Calculated properties

* V5W3 in Cmmm: r²SCAN ΔH$_f$ -0.1 eV per atom
* Cu$_2$Zn$_{0.25}$Mn$_{0.75}$SiSe$_4$ in Pmn2$_1$, orthorhombic, randomly substituted solid solution: r²SCAN ΔH$_f$ -0.5 eV per atom
* orthorhombic CrWN$_2$ in Amm2, orthorhombic: r²SCAN ΔH$_f$ -0.6 eV per atom
* AgAlSSe in I$\bar{4}$2d, tetragonal, randomly substituted solid solution: r²SCAN ΔH$_f$ -0.8 eV per atom
* rhombohedral NiPtF$_6$ in R$\bar{3}$, rhombohedral: r2SCAN+U ΔH$_f$ -1.9 eV per atom
* Gd1.75La0.25CuO4 in I4/mmm, random alloy: r²SCAN ΔH$_f$ -2.9 eV per atom
* monoclinic Nd$_2$AuP$_2$O in C2/m, monoclinic: r²SCAN ΔH$_f$ -1.9 eV per atom
* (V$_{0.25}$Cr$_{0.75}$)$_2$O$_3$ in R$\bar{3}$c, rhombohedral, randomly substituted solid solution: r2SCAN+U ΔH$_f$ -2.4 eV per atom